Within DFT (PBEsol), tetragonal TiCuGeSi (P4/nmm) is found to have a c33 of 206.5 GPa, a c44 of 106.7 GPa, a Poisson's ratio νH in the Hill approximation of 0.235, an aggregate compressional wave velocity VP of 6.414 km/s, a transverse acoustic velocity vT in polycrystalline form of 3.775 km/s and a ΘD (elastic) of 517.9 K.
hexagonal Rb2K4SbBi (P-6m2) was studied in DFT (PBEsol), where its c33 equals 27.16 GPa, its c44 equals 3.45 GPa and its Poisson's ratio νH in the Hill approximation equals 0.317.
tetragonal Cu-In compound Cu8In (I4/mmm) was studied in r2SCAN meta-GGA, where its c33 equals 177.3 GPa, its c44 equals 76.09 GPa, its Poisson's ratio νH in the Hill approximation equals 0.358, its aggregate compressional wave velocity VP equals 4.717 km/s, its transverse acoustic velocity vT in polycrystalline form equals 2.216 km/s and its ΘD (elastic) equals 319.9 K.
rhombohedral Sr-Au-Al compound Sr2AuAl (R3m) was studied in DFT (PBEsol), where its c33 equals 20.84 GPa, its c44 equals 5.87 GPa, its Poisson's ratio νH in the Hill approximation equals 0.308, its aggregate compressional wave velocity VP equals 2.734 km/s, its transverse acoustic velocity vT in polycrystalline form equals 1.441 km/s and its ΘD (elastic) equals 147.6 K.
rhombohedral Ti8C4NO3 (R-3m) was studied in DFT (PBEsol), where its c33 equals 450.4 GPa, its c44 equals 177.4 GPa and its Poisson's ratio νH in the Hill approximation equals 0.230.
Within DFT (PBEsol), trigonal Zr-Ni-In-Ga compound Zr2Ni4InGa (P-3m1) is found to have a c33 of 240.3 GPa, a c44 of 55.61 GPa, a Poisson's ratio νH in the Hill approximation of 0.330, an aggregate compressional wave velocity VP of 5.371 km/s, a transverse acoustic velocity vT in polycrystalline form of 2.706 km/s and a ΘD (elastic) of 367.1 K.
Within DFT (PBEsol), Ti6Bi2P (P-62m) is found to have a c33 of 146.6 GPa, a c44 of 66.75 GPa, a Poisson's ratio νH in the Hill approximation of 0.320, an aggregate compressional wave velocity VP of 4.880 km/s, a transverse acoustic velocity vT in polycrystalline form of 2.508 km/s and a ΘD (elastic) of 320.9 K.
Within DFT (PBEsol), hexagonal niobium copper gallium carbide (Nb4CuGaC2) (P-6m2) is found to have a c33 of 288.5 GPa, a c44 of 110.9 GPa, a Poisson's ratio νH in the Hill approximation of 0.276, an aggregate compressional wave velocity VP of 6.486 km/s, a transverse acoustic velocity vT in polycrystalline form of 3.606 km/s and a ΘD (elastic) of 497.1 K.
Within WC, CuAu-ordered copper indium disulfide is found to have a c33 of 96.42 GPa, a c44 of 34.95 GPa and a Poisson's ratio νH in the Hill approximation of 0.349.
Within DFT (PBEsol), hexagonal magnesium aluminum boride (Mg2Al3B10) (P6/mmm) is found to have a c33 of 409.9 GPa, a c44 of 39.90 GPa and a Poisson's ratio νH in the Hill approximation of 0.226.
Within DFT (PBEsol), CsAgTeCl6 (P312) is found to have a c33 of 13.16 GPa, a c44 of 5.26 GPa, a Poisson's ratio νH in the Hill approximation of 0.369, an aggregate compressional wave velocity VP of 2.404 km/s, a transverse acoustic velocity vT in polycrystalline form of 1.094 km/s and a ΘD (elastic) of 112.6 K.
tetragonal scandium nickel aluminum nitride (ScNiAlN) (P4/nmm) was studied in DFT (PBEsol), where its c33 equals 271.9 GPa, its c44 equals 49.30 GPa, its Poisson's ratio νH in the Hill approximation equals 0.329, its aggregate compressional wave velocity VP equals 6.991 km/s, its transverse acoustic velocity vT in polycrystalline form equals 3.527 km/s and its ΘD (elastic) equals 505.3 K.